Computed values

Task: estimate the HISS result for the F–C complex (F$_{C}$–C$_{Si}$) in 4H-SiC (P6$_{3}$mc) (hexagonal Si site plus cubic (k) C site, M(q = +2) = 1 μ_B, M(q = +1) = 0 μ_B) (remark: may be a broken-symmetry spin state; such values missed their lab check).
Answer: vertical emission energy if radiative (electron capture at charge +2) 0.98 eV, vertical photoionization energy (electron release from charge +1) 2.28 eV, vertical emission energy if radiative (hole capture at charge +1) 1.40 eV and vertical photoionization energy (hole release from charge +2) 2.70 eV

Q: What does RPBE ΔSCF on r²SCAN+rVV10 geometries give for a Si atom (bonded to 4 Br, and to O and Ir of the surface) of intact adsorbed SiBr4 on Ir(111), with a quarter layer of O in fcc hollows (2×2) (coverage 0.98 per nm²) (remark: its lab check passed, but had no case like this; at best metastable, as a reacted form is lower)?
A: The core-level Si 2p3/2 binding energy (from the Fermi level, calibrated to one measured line) is 101.30 eV.

Q: What does B3LYP-D4/C-PCM give for the Si(NH$_{2}$)$_{2}$(OH)-N(SiH$_{3}$)$_{2}$ cluster model of silicon nitride at the third transition state of Si–N cleavage by H$_{2}$PO$_{4}$⁻(aq) (3 further explicit waters, etchant at 1 mol/L, associative path; at this point: H transfer)?
A: The Si-N distance (bond to the leaving group) is 1.955 Å and the magnitude of the imaginary frequency is 1041 cm-1.

Q: What does r²SCAN+rVV10 give for a shorted capacitor of wurtzite Zn0.67Mg0.33O (0001) between V-ended VN(111) electrodes (8 cation planes thick, ordered alloy with zigzag chains of the rarer cation, rock-salt VN strained to fit the film, single domain, planes counted from the interface that the polarization points away from) (remark: not checked against measurements; an electrode reconstructed; an interface reacted)?
A: The out-of-plane polar cation-anion offset in cation plane 1 is 1.10 Å, the out-of-plane polar cation-anion offset in cation plane 2 is 0.70 Å, the out-of-plane polar cation-anion offset in cation plane 3 is 0.66 Å, the out-of-plane polar cation-anion offset in cation plane 4 is 0.64 Å, the out-of-plane polar cation-anion offset in cation plane 5 is 0.64 Å and the out-of-plane polar cation-anion offset in cation plane 6 is 0.64 Å.

Task: estimate the r²SCAN-D4//ωB97X-D3(BJ) result for gaseous MnOBr2 (name: dibromooxomanganese) (remark: not checked against measurements; this method's vertical and adiabatic electronic energies are in an impossible order, so at least one is poor).
Answer: vertical ionization energy 9.83 eV and adiabatic ionization energy (the cation is rearranged) 10.11 eV

Task: estimate the r2SCAN result for a Ga atom (bonded to 4 O; 2.79 Å from the defect) at an O vacancy with one H 2.6 Å away (charge -1; as H on metal; the missing O was bonded to 4 Ga; the metals nearest to the vacant site are Ga at 1.5 Å, Ga at 1.8 Å, Ga at 2.3 Å, Ga at 2.3 Å and Ga at 3.3 Å) in non-crystalline Ga$_{2}$O$_{3}$ (remark: not checked against measurements; a learned potential made the glass; metals trap two of the electrons; without the cell's charged background, about 0.2 eV higher per unit of positive charge; with the core hole its sign may differ).
Answer: initial-state Ga 1s binding-energy shift (relative to its element's mean in the defect-free film) -0.51 eV and initial-state Ga 1s binding-energy shift (relative to the same atom without the defect) -0.21 eV

Q: What does HSE06 give for the W–C complex (W$_{Hf}$–C$_{O}$) in HfZrO$_{4}$ (Pc) (polar orthorhombic phase, Hf and Zr in alternate (001) planes, charge +1, spin 1/2, on the O site with 2 Hf and 1 Zr at a mean 2.11 Å, about C1 symmetry, nucleus: Hf with 6 O at 2.03 to 2.23 Å and 1 C at 2.36 Å, 2.36 Å from the atom with the most spin) (remark: hardly checked against measurements for such a metal; this charge is never the stable one; the isotropic part lacks core polarization)?
A: The principal ¹⁷⁷Hf hyperfine value (smallest in size) is -9.83 MHz, the principal ¹⁷⁷Hf hyperfine value (middle in size) is -10.0 MHz and the principal ¹⁷⁷Hf hyperfine value (largest in size) is -11.4 MHz.

Task: estimate the r²SCAN ΔSCF on r²SCAN+rVV10 geometries result for a C atom (in a molecule with no bond to the surface; bonded to 3 H and C; one of 2 alike) of intact adsorbed 3-hexyne on α-cristobalite SiO2(101) with 2.4 OSiMe3 and 2.4 OH per nm² (coverage 0.61 per nm²) (remark: not checked against measurements; one of several forms of this termination; at best metastable, as a reacted form is lower).
Answer: core-level C 1s binding-energy shift (relative to C bonded to 3 H and C in gaseous hexyne) -1.08 eV, initial-state part of the C 1s shift (relative to C bonded to 3 H and C in gaseous hexyne) -0.09 eV and final-state (screening) part of the C 1s shift (relative to C bonded to 3 H and C in gaseous hexyne) -0.99 eV